| crystal | space group | functional | theoretical VBM–CBM gap [eV] |
|---|---|---|---|
| paraelectric P2S6Sn2 | - | HSE06 | 2.21 |
| GdCuZn | Pnma | PBE | 0.00 |